Simulation summary

| formula | space group | case | method | remark | formation energy [eV per atom] |
|---|---|---|---|---|---|
| Zr3PtN | Cmcm | - | DFT-PBEsol | - | -1.32 |
| Ga4NPAs2 | I-42m | - | AM05 | - | -0.30 |
| Br6 Mg2 Ni1 | C2/m | 2D slab, number of layers: 1 | r2SCAN+rVV10 | - | -1.52 |
| ordered BaScAuTe1.5Se1.5 | Pm | - | DFT-HSE06 | - | -1.41 |
| Al1 Cr1 La3 S7 | P63 | - | MACE-MPA-0 (machine-learned potential) | - | -1.72 |
| Ge3 Ru1 Sr1 | P63/mmc | - | MACE-MPA-0 (machine-learned potential) | - | -0.40 |
| Ge4 Mo2 Si2 Ti1 | C2 | - | DFT-HSE06 | - | -0.31 |
| MnCu2Ga | Fm-3m | - | BEEF-vdW | doubtful: it includes the strain energy of another functional's geometry | -0.02 |
| Ba3 O9 W2 | R-3c | - | DFT-HSE06 | - | -2.70 |
| Ca6 Ir1 Sr2 | Fm-3m | - | r2SCAN+SOC | doubtful: it includes the strain energy of another functional's geometry | -0.14 |
| Ge2 Ir1 Pt1 | P21/m | - | DFT-PBEsol | - | -0.46 |
| BiInS3 | Pnma | - | SG4 | doubtful: it includes the strain energy of another functional's geometry | -0.45 |
| Fe1 Nb1 Sc1 Si2 | C2/m | - | MACE-MPA-0 (machine-learned potential) | - | -0.69 |
| ordered ZnS0.25Se0.25Te0.5 | Amm2 | - | DFT-r2SCAN | doubtful: it includes the strain energy of another functional's geometry | -0.69 |
| Li1 Lu1 Te2 | R-3m | - | r2SCAN+SOC | doubtful: it includes the strain energy of another functional's geometry | -1.45 |
| Br3 Cs3 Cu1 Fr1 | Amm2 | - | DFT-r2SCAN | - | -1.42 |
| SrMgSe2 | R-3m | - | DFT (LDA) | doubtful: it includes the strain energy of another functional's geometry | -1.65 |
| MnPtSe3S | Pm | - | r2SCAN+rVV10 | - | -0.56 |
| Ge2 Mn1 Pd1 Sr1 | I-4m2 | - | PET-OMat-S (machine-learned potential) | - | -0.53 |
| Ga1 Ru4 Y4 | C2/m | - | optB88-vdW | doubtful: it includes the strain energy of another functional's geometry | -0.43 |
| Ag1 Se5 Sn4 | I4/m | - | BEEF-vdW | doubtful: it includes the strain energy of another functional's geometry | -0.36 |
| Pd1 Pt3 Se5 Te3 | R3 | - | SCAN | doubtful: it includes the strain energy of another functional's geometry | -0.29 |
| ordered ZrIn0.5Al0.5 | I-4m2 | - | BLYP | doubtful: it includes the strain energy of another functional's geometry | -0.27 |
| Al4 B1 Ga1 P6 | Cm | - | DFT-r2SCAN | - | -0.54 |